With PBEsol, we obtain for a neutral Mo vacancy in molybdenum boride (MoB4) (Immm) (40-atom simulation cell) an average displacement of first-nearest-neighbor atoms away from the defect site of -0.060 angstrom and a greatest distance moved by any host atom of 0.068 angstrom.
Calculations on strontium titanium niobium oxide (Sr2TiNbO6) (P4/mmm) with rSCAN yield a DOS within ~0.4 eV of EF of 0.217 states/eV per atom.